Hf3ZrGeSi (space group C2) by DFT-HSE06 => volume 19.2 Å³ per atom
Zn3Al (space group Pm-3m) by DFT-r2SCAN => volume 14.8 Å³ per atom
TiPd2 (space group I4/mmm), -2% uniaxial strain along [001] by PET-MAD-S 1.6 (machine-learned potential) => energy relative to the unstrained cell 2.956 meV/atom, uniaxial stress, positive in tension -3.183 GPa
SrCo2Sn2 (space group I4/mmm) by SevenNet-0 (machine-learned potential) (remark: doubtful: it relaxed to a cell whose proportions differ from the given one's by over 8%) => lowest optical phonon at the zone centre (negative if imaginary) -35.11 cm⁻¹
B8 barium oxide, -3% biaxial strain in the (11-20) plane by MACE-MPA-0 (machine-learned potential) => energy relative to the unstrained cell 14.63 meV/atom, mean in-plane stress, positive in tension -3.615 GPa
Pb2HgSeTe2 (space group Imm2) by PET-OMat-S (machine-learned potential) => volume 31.5 Å³ per atom
Al (space group Fm-3m), -1.2% uniaxial strain along [111] by LAK => resistivity times mean free path, ρλ (in the basal plane) 5.400 10⁻¹⁶ Ω m², resistivity times mean free path, ρλ (along c) 5.759 10⁻¹⁶ Ω m², energy relative to the unstrained cell 0.983 meV/atom, uniaxial stress, positive in tension -1.444 GPa
In (space group R-3m) by optPBE-vdW => density of states within about 0.2 eV of the Fermi level 0.558 states/eV per atom
CdC2N2Se2 (space group C2/c) by evGW0@r²SCAN => theoretical band gap 4.44 eV
Lu2C3N6 (space group R32), +2.25% biaxial strain in the (10-10) plane by DFT-PBEsol => lowest optical phonon at the zone centre (negative if imaginary) 93.52 cm⁻¹, mean electronic relative permittivity 4.000, long-wavelength refractive index (mean over directions) 2.000
GeSSe (space group Pmn2_1) by HSE06+D3(BJ) => theoretical band gap 0.51 eV
NbOClBr2 (space group C2), -0.8% uniaxial strain along [100] by rVV10 => lowest optical phonon at the zone centre (negative if imaginary) 40.29 cm⁻¹
TiZnAl (space group P-6m2), on the lattice of TiZnGa by DFT (LDA) (remark: without LO-TO splitting) => highest zone-center phonon 399 cm⁻¹
AlGaSb2O8 (space group P2) by rev-vdW-DF2 (remark: doubtful: it includes the strain energy of another functional's geometry) => energy of mixing from AlSbO4 and GaSbO4 in the P2/c structure 3.462 meV/atom
MgZnCuInS4 (space group I-4), +2.25% shear strain between [001] and [110] by revPBE0 => theoretical band gap 2.97 eV
rock-salt scandium monoselenide by r²SCAN+SOC => density of states within about 0.2 eV of the Fermi level 0.606 states/eV per atom